Simulation summary

Ca₃Pt₂In₃ (space group #157), substitutional Ir on the Pt site, 1/6 substitution
functional: BLYP
remark: doubtful: it includes the strain energy of another functional's geometry
substitution energy: 1.24 eV

Na₂CdSnCl₆ (space group #146), substitutional Se on the Cl site (site 1 of 2), 1/24 substitution
functional: r2SCAN
substitution energy: 2.39 eV

Yb₄Rh₇Sb₆ (space group #229), substitutional In on the Sb site, 1/24 substitution
functional: MACE-MPA-0 (machine-learned potential)
substitution energy: 0.82 eV

ZrVI₆ (space group #162), substitutional Te on the I site, 1/18 substitution
functional: HSE06+D3(BJ)
remark: not the ground state; doubtful: it includes the strain energy of another functional's geometry
substitution energy: 1.91 eV

ZrNi5As (space group P4/mmm), Ga substituting for As, 1 in 4
functional: PBEsol
substitution energy: 0.21 eV

SrCu₂O₄ (space group #88), substitutional Pt on the Cu site, 1/8 substitution
functional: r2SCAN+rVV10
substitution energy: 0.29 eV

Ga₇P₂As₅ (space group #119), substitutional Te on the As site (site 3 of 3), 1/10 substitution
functional: r2SCAN
remark: doubtful
substitution energy: 1.47 eV

Ca₂Pd (space group #157), substitutional Ni on the Pd site (site 2 of 2), 1/9 substitution
functional: PBEsol
substitution energy: 1.53 eV

In₂Ga₆As₅Sb₃ (space group #156), substitutional Ge on the Sb site (next to 1 Ga and 3 In), 1/9 substitution
functional: PET-MAD-S 1.6 (machine-learned potential)
substitution energy: 0.34 eV

hexagonal ZnTiO₃, substitutional Na on the Ti site, 1/8 substitution
functional: r2SCAN+D3(BJ)
substitution energy: 10.83 eV

Ag2Cr2SiS6 (space group C2/m), Br substituting for S (3-fold site), 1 in 18
functional: WC
remark: not the ground state; doubtful: it includes the strain energy of another functional's geometry
substitution energy: 0.04 eV

Bi₂Sb₂Ga₂Te₉, substitutional Sn on the Sb site in a sheet, 1/4 substitution
functional: LDA
remark: doubtful: it includes the strain energy of another functional's geometry
substitution energy: -0.05 eV

BiSb2Te3 (space group P-3m1), Se substituting for Te (next to 3 Sb), 1 in 24
functional: HSE06+D3(BJ)
substitution energy: -0.10 eV

SnPt4S7Se3 (space group P3m1), Al substituting for Pt (site 3 of 4), 1 in 12
functional: r2SCAN+D3(BJ)
substitution energy: -1.45 eV

Ir₂Pt (space group #164), substitutional Pd on the Pt site, 1/9 substitution
functional: r2SCAN
substitution energy: 0.01 eV

Ta₄AuSiC₂ (space group #187), substitutional Cu on the Au site, 1/4 substitution
functional: LDA
remark: doubtful: it includes the strain energy of another functional's geometry
substitution energy: 0.91 eV

MgCd2HgTe4 (space group I-42m), Al substituting for Hg, 1 in 4
functional: HSE06
remark: doubtful: it includes the strain energy of another functional's geometry
substitution energy: 0.65 eV

Ti2GaC MAX phase (space group P63/mmc), V substituting for Ti, 1 in 16
functional: PBEsol
substitution energy: 0.38 eV

AgCuAl₂Te₄ (space group #82), substitutional Bi on the Te site, 1/16 substitution
functional: r2SCAN+D4
substitution energy: 1.80 eV

Hf₃Co₃Ga (space group #63), substitutional Si on the Ga site, 1/6 substitution
functional: PBEsol
substitution energy: -0.61 eV

In₇AlAs₅Sb₃ (space group #6), substitutional Ge on the Sb site (site 1 of 3), 1/6 substitution
functional: HSE06
substitution energy: 1.32 eV

ordered WS₀.₂₅Te₁.₇₅ (space group #1), substitutional Ta on the W site (site 1 of 4), 1/8 substitution
functional: HSE06
remark: doubtful: it includes the strain energy of another functional's geometry
substitution energy: -0.93 eV

Pd₂AsTe (space group #14), substitutional Sn on the As site, 1/8 substitution
functional: PBEsol
substitution energy: -0.43 eV

B11 TiAg (space group P4/nmm), Sb substituting for Ti, 1 in 16
functional: PET-MAD-S 1.6 (machine-learned potential)
substitution energy: -0.15 eV